First-principles data

InBPAs (R3m) was studied in DFT-PBE (remark: doubtful: the gap is so narrow that the bands may be crossed or inverted), where its calculated energy band gap equals 0.14 eV.
Within DFT (LDA), tetragonal intermetallic NbRu$_{2}$Al (#123) (+2.25% shear strain between [110] and [001]) is found to have a nearest-neighbor distance averaged over all atoms of 2.599 Å, a d$_{min}$(Al–first shell) of 2.588 Å and a maximum first-shell Al–neighbour separation r$_{max}$ of 2.642 Å.